At the r²SCAN ΔSCF on r²SCAN+rVV10 geometries level, an O atom (in Cl3HHfInO2; bonded to Hf and In) of the adsorbed product of the step In-O-H* + HfCl4 → In-O-HfCl3* + HCl (earlier: InMe3 binds at O-H and loses Me as CH4, then H2O replaces the grafted group's Me with OH, releasing CH4 (twice)) on α-cristobalite SiO2(101) with 4.9 single silanols per nm² (coverage 0.61 per nm²) (remark: its lab check passed, but had no case like this; the product may have lower forms) shows an O 1s BE (vs. E_vac of the adsorbate-free surface, one-point calibration to experiment) of 536.50 eV, an O 1s binding energy shift relative to the substrate peak of -1.47 eV, an initial-state part of BE(O 1s) − BE(substrate O 1s) of -0.30 eV and a ΔBE_final(O 1s) vs. substrate peak of -1.17 eV.